r2SCAN meta-GGA gives the (100) surface of CuCr2S4 [Fd-3m] a ΔE_ads of undissociated H2O at the r²SCAN level of -0.83 eV. r2SCAN meta-GGA gives the (1 3 1) face of C54 titanium digermanide [Fddd, #70] a ΔE_ads of undissociated H2O at the r²SCAN level of -1.05 eV.